{"compound": "diamond cubic Si", "space_group": "Fd-3m", "system": "Ga on Si's site next to a vacancy of Si, charge 0, spin 1/2, about Cs symmetry, nucleus: Si with 3 Si at 2.34 to 2.35 Å, with the most spin", "method": "DD-PBE0 on HSE06 geometries", "remark": "the isotropic part lacks core polarization", "isotropic hyperfine constant a(²⁹Si) [MHz]": -269, "axial spin-dipolar term b of the ²⁹Si A-tensor (A∥ = a_iso + 2b) [MHz]": -49.6}